r²SCAN+rVV10 predicts that glassy Sb12Te54Se34 (at.%) (remark: a learned potential made the glass) has a density of 5.403 g/cm³, a Young's modulus of 18.908 GPa, a mean coordination of 2.307, a mean bond length of 2.710 Å and a formation energy of 0.035 eV/atom. r²SCAN+rVV10 gives amorphous Si80Al20 oxynitride with 71% N (remark: a learned potential made the glass) a density of 3.009 g/cm³, a Young's modulus of 220.898 GPa, a mean coordination of the cations of 4.055, a mean bond length of 1.751 Å and a formation energy of -1.606 eV/atom.